Computed values

1. TlI, free-standing 2D crystal, biaxial in-plane strain ε = +1.5%: PBE0@PBE calculated band gap 4.27 eV
2. monoclinic ordered HfS<sub>0.5</sub>SeTe<sub>0.5</sub> (space group Cm), under uniaxial strain of -1.2% in the [001] direction: PBE+D3(BJ) lattice constant a 25.70 Å, lattice constant b 3.740 Å, lattice constant c 6.375 Å, density 7.509 g/cm³, mean distance to the nearest neighbour 2.648 Å, shortest distance from S to its first shell of neighbours 2.529 Å